r2SCANh predicts that monoclinic W4O11I2 (C2/c) has a magnetization M of 0.0 Bohr magnetons per atom.
r2SCAN gives monoclinic WAlSr3N5 (P2_1) a volumetric mass density of 5.41 g/cm3, a ΔE vs. competing phases of 66 meV per atom and an atomization energy per atom of 5.30 eV/atom.